[PBE] KCuCl2 in P4/mmm: volume = 24.3 Å3/atom
[PBE] ordered Ge0.375Si0.625 in Cmm2, at 2 GPa: volume = 21.2 Å3/atom